Calculated properties

Q: What does SevenNet-0 (machine-learned potential) give for monoclinic Sn$_{2}$PdAg$_{3}$Cu$_{2}$ (Pm)?
A: The alloy formation enthalpy from the Pmm2 parent compounds Cu$_{3}$Ag$_{3}$Sn$_{2}$ and Ag$_{3}$Pd$_{3}$Sn$_{2}$ is -14.20 meV/atom.